Calculated properties

With PBEsol, we obtain for AgSc4AlSe8 [P-42m] an energy of formation of -1.13 eV/atom. Calculations on KCdCl2Br [P4/mmm] with PBEsol yield a highest zone-centre vibration of the computed cell of 274.3 cm⁻¹. Calculations on Ag2TiCrS4 [P2/m] with SCAN (remark: doubtful: it includes the strain energy of another functional's geometry) yield an energy of formation of -0.91 eV/atom. Calculations on Ta4C3O [Pm-3m] with HSE06 (remark: doubtful: it includes the strain energy of another functional's geometry) yield an energy of formation of -0.81 eV/atom. Calculations on CsSrInI6 [P312] with HSE06 yield a computed smallest direct gap of 2.849 eV. Calculations on CdPtSn2O6 [Cmmm] with HSE06 yield a volume of 12.5 Å³/atom. Calculations on BaO3 [Aea2] with HSE06+BSE yield a binding energy of the lowest direct exciton of 2.259 eV. With rSCAN, we obtain for ThCr2Si2-type BaRu2As2 [I4/mmm] a volume of 21.5 Å³/atom.